DFT results

[DFT (LDA)] wolframite InTaO4 in P2/c, (001) surface, 5.2 Å film: calculated min. direct gap = 2.721 eV
[DFT-HSE06] CaAl2Si2-type BaMg₂As₂ in No. 164: calculated min. direct gap = 2.177 eV